Simulation summary

[HISS] an O vacancy near the interface of SiO2 on the polar faces of Al0.25Ga0.75N, 2.6 Å into the amorphous SiO2 from interface 1, the metal face, (0001), of Al0.25Ga0.75N against SiO2, at a site bonded to 2 Si (remark: one site in one model; a metastable level in HSE06; the same calculation in HSE06 missed its lab check): +2/+1 trap level above the Al₀.₂₅Ga₀.₇₅N valence band edge = 2.20 eV, +1/0 trap level above the Al₀.₂₅Ga₀.₇₅N valence band edge = 1.33 eV